Simulation summary

trigonal Al₃P₂As (space group P3m1), -1% uniaxial strain parallel to [0001]
functional: DFT-PBE
average transverse strain: 0.196 %

cubic SrSnO3 (space group Pm-3m), on the lattice of BaSnO3
functional: DFT-PBEsol
average distance from each atom to its closest neighbor: 2.233 Å
average of the 12 shortest interatomic distances from the Sr site: 2.917 Å

orthorhombic Al₃As₂Sb (space group Imm2)
functional: rev-vdW-DF2
formation energy from the elements: -0.40 eV/atom

monoclinic Co₂Ni₂SiGe₃ (space group Pm)
functional: SevenNet-l3i5 (machine-learned potential)
G_VRH: 40.63 GPa
Young's modulus (Voigt–Reuss–Hill average): 112.4 GPa
νH: 0.383
speed of sound (longitudinal, polycrystalline): 5.296 km s⁻¹
S-wave velocity of the polycrystalline material: 2.303 km s⁻¹
Debye temperature from elastic constants: 329.0 K

orthorhombic SrSnHf₂O₆ (space group Pmm2)
functional: DFT-PBEsol
mh* (harmonic average over directions): 0.711 m0

orthorhombic Ag₁₂Sn₃Sb (space group Pmm2), +0.5% uniaxial strain parallel to [100]
functional: DFT-PBEsol
a: 4.777 Å
b-axis length: 5.958 Å
lattice parameter c: 10.28 Å
density: 10.06 g/cm3
average distance from each atom to its closest neighbor: 2.920 Å
shortest Sb–neighbor distance in the first coordination shell: 2.956 Å

trigonal MgCd₂ZnO₄ (space group P3m1)
functional: DFT-PBEsol
a: 3.389 Å
lattice parameter c: 11.17 Å
density: 5.656 g/cm3
average distance from each atom to its closest neighbor: 2.038 Å

PbFI, ultrathin sheet, under an in-plane biaxial strain of +1.5%
functional: DFT-HSE06
calculated direct gap Eg,dir: 3.570 eV

tetragonal Ca₂AlTaO₆ (space group I4/m), at a pressure of 16 GPa
functional: HSE06@PBE
calculated direct gap Eg,dir: 6.244 eV

tetragonal Nb₂Mo₂GeSi₇ (space group P4mm)
functional: DFT-r2SCAN
density: 6.314 g/cm3
average distance from each atom to its closest neighbor: 2.628 Å
a: 3.246 Å
lattice parameter c: 16.14 Å
average of the 10 shortest interatomic distances from the Nb site: 2.695 Å

La2NiZnSb4 (space group P-4m2), at 2 GPa
functional: DFT-PBE
calculated bandgap: 0.00 eV

tetragonal Zn₂TiMnO₆ (space group P4/mmm)
functional: DFT-PBE
density: 5.056 g/cm3
average distance from each atom to its closest neighbor: 2.004 Å
a: 3.785 Å
lattice parameter c: 7.553 Å
average of the 12 shortest interatomic distances from the Zn site: 2.677 Å

orthorhombic HfZr₂N₃ (space group Immm)
functional: DFT-PBEsol
formation energy from the elements: -1.98 eV/atom

monoclinic Ge₃Si₇ (space group Cm)
functional: DFT-PBE
remark: doubtful
effective mass of electrons: 0.26 m0

CuSbOSe (space group R3m)
functional: SevenNet-0 (machine-learned potential)
C11: 76.80 GPa
C12: 84.54 GPa
C13: 31.12 GPa
C33: 98.59 GPa
C44: -37.58 GPa

monoclinic MgZnO₂ (space group C2/c)
functional: DFT-PBE
density: 5.115 g/cm3
average distance from each atom to its closest neighbor: 2.133 Å
a: 10.51 Å
b-axis length: 6.062 Å
lattice parameter c: 5.259 Å
conventional unit-cell parameter β: 109.5 °